First-principles data

Q: What does PBEsol give for the (001) surface plane of c-Si (8.2 Å film, hydrogen-capped)?
A: The surface energy γ relative to the bulk crystal and gas-phase H2 is 0.486 J m⁻².

Task: estimate the PW91 result for the (010) surface plane of orthorhombic Ge5Si [Imm2] (18.2 Å film, hydrogen-capped) (remark: doubtful: it includes the strain energy of another functional's geometry).
Answer: surface energy γ relative to the bulk crystal and gas-phase H2 0.360 J m⁻²

Q: What does WC give for the (10-10) surface plane of 4H-SiC (5.4 Å film, hydrogen-capped) (remark: doubtful: it includes the strain energy of another functional's geometry)?
A: The surface energy γ relative to the bulk crystal and gas-phase H2 is -0.044 J m⁻².

Task: estimate the LDA result for the (110) surface plane of zinc blende SnGe (6.5 Å film, hydrogen-capped) (remark: doubtful: it includes the strain energy of another functional's geometry).
Answer: surface energy γ relative to the bulk crystal and gas-phase H2 0.365 J m⁻²